How well do first-principles methods describe θ-Fe4Al13?

Density. Calculations give 3.98 g/cm³ with r2SCAN. Experiment gives 3.847 g/cm³ (monoclinic, single crystal) and 3.8415 g/cm³ (monoclinic, single crystal, X-ray).